Calculated properties

Formula, System, Method, Remark, Adsorption energy relative to that on the clean surface (positive = destabilized) [eV]
Mo(N(CH3)2)4 adsorbed on Si-terminated tetragonal MoSi2(112) precovered with 3.6 N(CH3)2 per nm², supercell area of 1.65 nm², RPBE//rev-vdW-DF2, the same calculation in rev-vdW-DF2 missed its lab check on clean surfaces; an adsorbed state may be short-lived; it binds differently on the clean surface, 0.61
SiH3SiHSiH3 adsorbed on I-precovered (6.5 nm⁻²) Si-terminated TaSi2(10-12), supercell area of 1.53 nm², optB88-vdW//rev-vdW-DF2, "the same calculation in rev-vdW-DF2 missed its lab check on clean surfaces; the surface itself rearranges; the layer rearranges into a higher form than its reference, and a lower one may exist; an adsorbate has partly split; an adsorbed state may be short-lived; the search may have missed a lower arrangement of the layer", 2.02
MoO2F2 adsorbed on the Mo(110) surface precovered with 10.7 × 10^14 O atoms/cm², supercell area of 1.12 nm², RPBE//rev-vdW-DF2, "the same calculation in rev-vdW-DF2 missed its lab check on clean surfaces; the layer rearranges into a higher form than its reference, and a lower one may exist; it may split as it lands; the layer has a lower arrangement that the search missed", 1.73
adsorbed N2 on the ruthenium (0001) surface already bearing 1.9 methylcyclopentadienyl groups per square nanometer, supercell area of 1.59 nm², optB88-vdW//rev-vdW-DF2, the same calculation in rev-vdW-DF2 missed its lab check on clean surfaces; the clean surface's cell may differ in width, -0.10